DFT results

## Ag$_{3}$Hf (Pm$\bar{3}$m)
LDA results
energy of formation: 0.20 eV/atom